Simulation summary

Compound & Symmetry & System & Theory & Net magnetic moment [μB per atom] \\
\hline
titanium chromium selenide TiCrSe$_{2}$ & No. 164 & with the lattice vectors of TiCrS$_{2}$ & DFT (PBEsol) & 0.68 \\